Simulation summary

We ran LAK on r2SCAN geometries on an O atom (bonded to 1 Ga and 3 Zn at 1.87 to 2.14 Å) in amorphous Ga-Zn-O with Ga:Zn = 1:1 (quenched structure 3, no defects) (remark: such values missed their lab check; a learned potential made the glass) and found that its nuclear quadrupole coupling constant C_Q of ¹⁷O is 2.83 MHz. We ran DD-r2SCAN on the point defect Y(Ge) in rutile GeO2 (μ_tot(q = 0) = 1 μB, μ_tot(q = -1) = 0 μB) (remark: the carrier changes its orbital on the way; such barriers missed their lab check, and real ones can be far lower) and found that its classical barrier for electron capture at charge state 0 (configuration-coordinate diagram) is 1.09 eV. When the ZrSSe/SnSe2 heterobilayer (ZrSSe on top, ordered S-Zr-Se from the bottom) at the midpoint between the AbC AcB and AbC BaC stackings (stacking sequence read from the bottom up, capital letters denote anions, lattice-matched by strain) is calculated with optB86b-vdW (remark: not checked against measurements), the electrostatic potential of the top vacuum region relative to the bottom one is -107.9 mV. When cyclo[CCCHCCH(O)CH](ads) → CHCCCHCCHO(ads) on Ir(100) is calculated with harmonic transition-state theory on r2SCAN+rVV10//rev-vdW-DF2 (remark: the same calculation in rev-vdW-DF2 missed its lab check on barriers), the base-10 logarithm of the forward reaction rate constant in s⁻¹ at 200 °C is 6.9, the base-10 logarithm of the forward reaction rate constant in s⁻¹ at 300 °C is 8.1, the base-10 logarithm of the forward reaction rate constant in s⁻¹ at 400 °C is 9.0 and the log10(k_−1/s⁻¹), reverse step, T = 300 °C is -11.2. We ran DD-PBE0 on HSE06 geometries on Hf on La's site next to a vacancy of O in hexagonal La2O3 (P-3m1) (charge -2, spin 3/2, on the O site with 4 La at a mean 2.39 Å, about C3v symmetry, nucleus: O with 1 Hf at 2.02 Å and 3 La at 2.43 to 2.67 Å, 2.67 Å from the atom with the most spin, mean of 3 alike) (remark: the ground state is unsure) and found that its a_iso(¹⁷O) is -1.70 MHz, its ¹⁷O dipolar hyperfine coupling T (A∥ = a_iso + 2T) is -1.17 MHz, its eQV_zz/h at the ¹⁷O nucleus is -1.47 MHz and its spin-up minus spin-down electron count in the atom's Voronoi cell is 0.108 electrons. We ran r2SCAN ΔSCF on r2SCAN+rVV10 geometries on a Hf atom (in C4H12HfN2; bonded to 2 N, and to 3 O of the surface) of the adsorbed product of the step O-H* + O-Hf(NMe2)3* → (O)2Hf(NMe2)2* + HNMe2 (earlier: Hf(NMe2)4 binds at O-H and loses NMe2 as HNMe2) on HfO2(001) (monoclinic, hydroxylated, bridging OH at 7.6 nm⁻²) (adsorption density 0.95 nm⁻²) (remark: its lab check passed, but had no case like this; its calibration, in a metal, may not carry over; the product may have lower forms; less sure for a transition metal in a compound) and found that its Hf 4f7/2 binding energy (referenced to the vacuum level of the adsorbate-free surface, calibrated to one measured line) is 20.88 eV. We ran PBE0-D3(BJ) on r2SCAN+rVV10 geometries on the reaction S-S + HCl → S-Cl + H-S of one molecule with one S-S bond in amorphous GeS2 (at one 2.06 Å bond picked for a low transition state, with the attacked S bonded to 1 S and 1 Ge, and the leaving S to 2 S at an angle of 107° to the bond) (remark: a learned potential made the glass) and found that its calculated zone-centre energy gap of the cell prior to the molecule's arrival is 3.29 eV, its calculated Γ–Γ gap of the periodic cell at the reactant-complex geometry is 3.27 eV and its calculated Γ-point band gap of the product supercell is 3.30 eV. When the aqueous oxidation of the Si-H bond of Si-H at a corner of a ten-atom cage cut from silicon and capped with H, as on a (111) face (a cluster model of silicon) by H2O2 with HF (one-step oxidation by 1 molar preassociated etchant with 3 added explicit waters) is calculated with ωB97M-V/SMD//B3LYP-D4 (remark: this method missed its lab check), the E_elec(RC) rel. to isolated reactants is -24.9 kJ/mol, the electronic energy of the transition state relative to the separated reactants (Si-O forms, H-O forms, Si-H breaks, O-O breaks and 4 H transfers) is 96.3 kJ/mol and the ΔE_elec of the product complex vs. separated reactants is -440.3 kJ/mol. We ran optB88-vdW//rev-vdW-DF2 on the reaction IrCl(CO)3* + Al* → Ir(CO)3* + AlCl* on Al/Ir-terminated IrAl(110) precovered with 3.9 Al per nm² (supercell area of 1.02 nm²) (remark: the same calculation in rev-vdW-DF2 missed its lab check on clean surfaces' barriers; only an estimate, as no saddle converged; the clean surface's cell may differ in width; the clean surface's value is doubtful; the top lies below the separated reactants or products) and found that its change in transition-state energy from the clean surface, with both energies relative to the gas is 0.41 eV. We ran HSE on F(O)–Zr(Al) in α-Al2O3 (charge -1, spin 1/2, about C1 symmetry, nucleus: F with 1 Al at 1.73 Å and 1 Zr at 2.11 Å, part of the defect, 2.11 Å from the atom with the most spin) and found that its spin-up minus spin-down electron count in the atom's Voronoi cell is 0.063 electrons and its p-orbital spin population in the atom's PAW sphere is 0.021 electrons. We ran LAK with a full core hole on r2SCAN geometries on an O atom (neighbours Ga at 1.78 Å (which has 4 O), In at 1.98 Å (4 O); 3.89 Å from the defect) at an O vacancy (charge +2; the missing O was bonded to 3 In and 1 Zn; nearest metals In at 2.2 Å, In at 2.4 Å, In at 2.8 Å, In at 3.3 Å and Zn at 3.5 Å) in low-density amorphous structure of InGaZnO4 at 5.53 grams per cubic centimetre (1 eV broadening, energies calibrated against the measured ZnO peak) (remark: such values missed their lab check; a learned potential made the glass; includes a lasting rearrangement of the glass) and found that its photon energy at which the O K-edge absorption cross section first reaches 0.25 Mb is 530.40 eV, its center of gravity of the O K-edge absorption from 528 to 548 eV is 538.14 eV, its E_peak (O K-edge XAS, peak 1 of 3) is 533.0 eV, its photon energy of O K-edge absorption peak 2 of 3 is 535.3 eV and its oxygen K-edge NEXAFS peak position (3rd peak out of 3) is 542.6 eV. When monoclinic Hf0.5Zr0.5O2, space group P21/c, doped with praseodymium (6.25% of cation sites) and containing 1.56% compensating oxygen vacancies (fully relaxed, single Hf15Zr15Pr2O63 SQS) is calculated with LDA (remark: not checked against measurements), the mean high-frequency relative permittivity is 5.09. We ran DD-PBE0 on HSE06 geometries on N(O)–N(O) in anatase TiO2 (charge -1, spin 1/2, about C1 symmetry, nucleus: O with 3 Ti at 1.93 to 1.99 Å, 2.76 Å from the atom with the most spin) (remark: this charge is never the stable one) and found that its a_iso(¹⁷O) is -8.34 MHz, its ¹⁷O dipolar hyperfine coupling T (A∥ = a_iso + 2T) is -5.35 MHz, its eQV_zz/h at the ¹⁷O nucleus is -0.97 MHz and its spin-up minus spin-down electron count in the atom's Voronoi cell is 0.033 electrons. When Cl_O in amorphous In-Ga-Zn-O (In:Ga:Zn = 3:1:1) (averaged over sites) is calculated with r²SCAN (remark: a learned potential made the glass; not checked against measurements; some of the neutral vacancies are shallow in r2SCAN, and may ionise in a larger cell), the Fermi level, counted upwards from the conduction band minimum, at which the ion takes two electrons and parts into a neutral O vacancy and a distant ion (charge +1) is 0.96 eV. We ran rev-vdW-DF2//r2SCAN+rVV10 on the removal of one surface atom as GeCl(g) on Ge(111), with one Cl on each top Ge atom (1.25 nm² cell) (remark: not checked against measurements; an upper bound) and found that its removal energy at the easiest site found, with any ligands taken from the surface is 3.57 eV. When an O atom (bonded to 2 In and 3 Zn; 3.84 Å from the defect) at an O vacancy holding one H (charge -1; as H on metal; the missing O was bonded to 2 In and 2 Zn; nearest metals Zn at 1.8 Å, In at 2.3 Å, In at 2.4 Å, Zn at 2.7 Å and Zn at 3.6 Å) in amorphous In-Zn-O with In:Zn = 1:5 is calculated with HSE06 on r2SCAN geometries (remark: such values missed their lab check; a learned potential made the glass; it may ionize in a larger cell; metals trap two of the electrons, and in HSE06 such forms are almost never as stable as charge +1), the nuclear quadrupole coupling constant C_Q of ¹⁷O is 1.61 MHz.